a collision-limit estimate on r2SCAN-D4//PBE0-D3(BJ) predicts that the gas-phase reaction Cr(CO)5(NCMe) → Cr(CO)4(NCMe) + CO (NCMe: acetonitrile) (remark: not checked against measurements) has an upper limit of log10 k∞ (k∞ in s⁻¹) at 200 °C of 0.6, an upper limit of log10 k∞ (k∞ in s⁻¹) at 300 °C of 3.8 and an upper limit of log10 k∞ (k∞ in s⁻¹) at 400 °C of 6.1.
a collision-limit estimate on r2SCAN-D4//PBE0-D3(BJ) gives the gas-phase reaction PH2(NMe2) → PH2 + NMe2 (remark: not checked against measurements) an upper limit of log10 k∞ (k∞ in s⁻¹) at 200 °C of -8.4, an upper limit of log10 k∞ (k∞ in s⁻¹) at 300 °C of -3.7 and an upper limit of log10 k∞ (k∞ in s⁻¹) at 400 °C of -0.4.
a collision-limit estimate on CCSD(T)//PBE0-D3(BJ) gives the gas-phase reaction InMe3(thf) → InMe3 + THF (thf: tetrahydrofuran) (remark: not checked against measurements) an upper limit of log10 k∞ (k∞ in s⁻¹) at 200 °C of 11.5 and an upper limit of log10 k∞ (k∞ in s⁻¹) at 300 °C of 12.6.
a collision-limit estimate on ωB97M(2)//PBE0-D3(BJ) predicts that the gas-phase reaction [BeH2]2 → 2 BeH2 (remark: not checked against measurements) has an upper limit of log10 k∞ (k∞ in s⁻¹) at 200 °C of 2.2, an upper limit of log10 k∞ (k∞ in s⁻¹) at 300 °C of 4.6 and an upper limit of log10 k∞ (k∞ in s⁻¹) at 400 °C of 6.3.
a collision-limit estimate on ωB97M-V//PBE0-D3(BJ) gives the gas-phase reaction PH2(SH) → PH2 + SH (remark: not checked against measurements) an upper limit of log10 k∞ (k∞ in s⁻¹) at 200 °C of -13.8, an upper limit of log10 k∞ (k∞ in s⁻¹) at 300 °C of -8.4 and an upper limit of log10 k∞ (k∞ in s⁻¹) at 400 °C of -4.6.
a collision-limit estimate on CCSD(T)//PBE0-D3(BJ) predicts that the gas-phase reaction GaMe2(OtBu) → GaMe2 + OtBu (remark: not checked against measurements) has an upper limit of log10 k∞ (k∞ in s⁻¹) at 200 °C of -26.5, an upper limit of log10 k∞ (k∞ in s⁻¹) at 300 °C of -18.5 and an upper limit of log10 k∞ (k∞ in s⁻¹) at 400 °C of -12.9.
a collision-limit estimate on CCSD(T)//PBE0-D3(BJ) gives the gas-phase reaction Sn(NMe2)3(OiPr) → Sn(NMe2)3 + OiPr (remark: not checked against measurements) an upper limit of log10 k∞ (k∞ in s⁻¹) at 200 °C of -16.0, an upper limit of log10 k∞ (k∞ in s⁻¹) at 300 °C of -9.7 and an upper limit of log10 k∞ (k∞ in s⁻¹) at 400 °C of -5.2.
a collision-limit estimate on ωB97M-V//PBE0-D3(BJ) predicts that the gas-phase reaction ZnH(nPr) → ZnH + nPr (remark: not checked against measurements) has an upper limit of log10 k∞ (k∞ in s⁻¹) at 200 °C of -13.4, an upper limit of log10 k∞ (k∞ in s⁻¹) at 300 °C of -7.9 and an upper limit of log10 k∞ (k∞ in s⁻¹) at 400 °C of -4.0.
a collision-limit estimate on ωB97M-V//PBE0-D3(BJ) predicts that the gas-phase reaction Rh(EtCp)(CO)2 → Rh(CO)2 + EtCp (remark: not checked against measurements; unsure, as CCSD(T) disagrees) has an upper limit of log10 k∞ (k∞ in s⁻¹) at 200 °C of -19.5, an upper limit of log10 k∞ (k∞ in s⁻¹) at 300 °C of -12.4 and an upper limit of log10 k∞ (k∞ in s⁻¹) at 400 °C of -7.5.
a collision-limit estimate on ωB97M-V//PBE0-D3(BJ) gives the gas-phase reaction [Sc(OiPr)3]2 → 2 Sc(OiPr)3 (remark: not checked against measurements) an upper limit of log10 k∞ (k∞ in s⁻¹) at 200 °C of -8.5, an upper limit of log10 k∞ (k∞ in s⁻¹) at 300 °C of -3.0 and an upper limit of log10 k∞ (k∞ in s⁻¹) at 400 °C of 0.9.
a collision-limit estimate on CCSD(T)//PBE0-D3(BJ) gives the gas-phase reaction MoCl2 → MoCl + Cl (remark: not checked against measurements) an upper limit of log10 k∞ (k∞ in s⁻¹) at 200 °C of -26.1, an upper limit of log10 k∞ (k∞ in s⁻¹) at 300 °C of -18.8 and an upper limit of log10 k∞ (k∞ in s⁻¹) at 400 °C of -13.6.
a collision-limit estimate on CCSD(T)//PBE0-D3(BJ) predicts that the gas-phase reaction SiCpH3 → SiH3 + Cp (remark: not checked against measurements) has an upper limit of log10 k∞ (k∞ in s⁻¹) at 200 °C of -13.8, an upper limit of log10 k∞ (k∞ in s⁻¹) at 300 °C of -8.1 and an upper limit of log10 k∞ (k∞ in s⁻¹) at 400 °C of -4.1.
a collision-limit estimate on ωB97M(2)//PBE0-D3(BJ) gives the gas-phase reaction SiCl3(NEt2) → SiCl2(NEt2) + Cl (remark: not checked against measurements) an upper limit of log10 k∞ (k∞ in s⁻¹) at 200 °C of -34.0, an upper limit of log10 k∞ (k∞ in s⁻¹) at 300 °C of -25.0 and an upper limit of log10 k∞ (k∞ in s⁻¹) at 400 °C of -18.7.
a collision-limit estimate on ωB97M(2)//PBE0-D3(BJ) predicts that the gas-phase reaction [Al(NHtBu)3]2 → 2 Al(NHtBu)3 (remark: not checked against measurements) has an upper limit of log10 k∞ (k∞ in s⁻¹) at 200 °C of -2.6, an upper limit of log10 k∞ (k∞ in s⁻¹) at 300 °C of 1.6 and an upper limit of log10 k∞ (k∞ in s⁻¹) at 400 °C of 4.5.
a collision-limit estimate on ωB97M-V//PBE0-D3(BJ) gives the gas-phase reaction Pd(iPr-fmd)2 → Pd(iPr-fmd) + iPr-fmd (iPr-fmd: N,N'-diisopropylformamidinato) (remark: not checked against measurements) an upper limit of log10 k∞ (k∞ in s⁻¹) at 200 °C of -12.7, an upper limit of log10 k∞ (k∞ in s⁻¹) at 300 °C of -6.6 and an upper limit of log10 k∞ (k∞ in s⁻¹) at 400 °C of -2.3.
a collision-limit estimate on ωB97M(2)//PBE0-D3(BJ) gives the gas-phase reaction IrI2 → IrI + I (remark: not checked against measurements; spin-orbit coupling is treated only roughly) an upper limit of log10 k∞ (k∞ in s⁻¹) at 200 °C of -14.6, an upper limit of log10 k∞ (k∞ in s⁻¹) at 300 °C of -9.1 and an upper limit of log10 k∞ (k∞ in s⁻¹) at 400 °C of -5.3.
a collision-limit estimate on CCSD(T)//PBE0-D3(BJ) predicts that the gas-phase reaction [Ca(OMe)2]2 → 2 Ca(OMe)2 (remark: not checked against measurements) has an upper limit of log10 k∞ (k∞ in s⁻¹) at 200 °C of -9.7, an upper limit of log10 k∞ (k∞ in s⁻¹) at 300 °C of -4.9 and an upper limit of log10 k∞ (k∞ in s⁻¹) at 400 °C of -1.6.
a collision-limit estimate on ωB97M-V//PBE0-D3(BJ) gives the gas-phase reaction NFCl2 → NFCl + Cl (remark: not checked against measurements) an upper limit of log10 k∞ (k∞ in s⁻¹) at 200 °C of 0.4, an upper limit of log10 k∞ (k∞ in s⁻¹) at 300 °C of 3.3 and an upper limit of log10 k∞ (k∞ in s⁻¹) at 400 °C of 5.3.
a collision-limit estimate on ωB97M-V//PBE0-D3(BJ) gives the gas-phase reaction MoI5 → MoI4 + I (remark: not checked against measurements; unsure, as CCSD(T) disagrees; at the collision or kT/h limit) an upper limit of log10 k∞ (k∞ in s⁻¹) at 300 °C of 13.1 and an upper limit of log10 k∞ (k∞ in s⁻¹) at 400 °C of 13.1.
a collision-limit estimate on r2SCAN-D4//PBE0-D3(BJ) gives the gas-phase reaction TeH(OSiMe3) → TeH + OSiMe3 (remark: not checked against measurements; spin-orbit coupling is treated only roughly) an upper limit of log10 k∞ (k∞ in s⁻¹) at 200 °C of -9.1, an upper limit of log10 k∞ (k∞ in s⁻¹) at 300 °C of -4.4 and an upper limit of log10 k∞ (k∞ in s⁻¹) at 400 °C of -1.2.
a collision-limit estimate on ωB97M-V//PBE0-D3(BJ) gives the gas-phase reaction TeMe(SiMe3) → TeMe + SiMe3 (remark: not checked against measurements; spin-orbit coupling is treated only roughly) an upper limit of log10 k∞ (k∞ in s⁻¹) at 200 °C of -12.4, an upper limit of log10 k∞ (k∞ in s⁻¹) at 300 °C of -7.0 and an upper limit of log10 k∞ (k∞ in s⁻¹) at 400 °C of -3.3.
a collision-limit estimate on CCSD(T)//PBE0-D3(BJ) gives the gas-phase reaction AlMe2(NH2) → AlMe2 + NH2 (remark: not checked against measurements) an upper limit of log10 k∞ (k∞ in s⁻¹) at 200 °C of -32.1, an upper limit of log10 k∞ (k∞ in s⁻¹) at 300 °C of -23.3 and an upper limit of log10 k∞ (k∞ in s⁻¹) at 400 °C of -17.2.
a collision-limit estimate on PBE0-D3(BJ) gives the gas-phase reaction PH2(iBu) → PH2 + iBu (remark: not checked against measurements) an upper limit of log10 k∞ (k∞ in s⁻¹) at 200 °C of -12.4, an upper limit of log10 k∞ (k∞ in s⁻¹) at 300 °C of -6.9 and an upper limit of log10 k∞ (k∞ in s⁻¹) at 400 °C of -3.0.
a collision-limit estimate on CCSD(T)//PBE0-D3(BJ) predicts that the gas-phase reaction GaMe2(OPh) → GaMe2 + OPh (remark: not checked against measurements) has an upper limit of log10 k∞ (k∞ in s⁻¹) at 200 °C of -19.6, an upper limit of log10 k∞ (k∞ in s⁻¹) at 300 °C of -12.8 and an upper limit of log10 k∞ (k∞ in s⁻¹) at 400 °C of -8.1.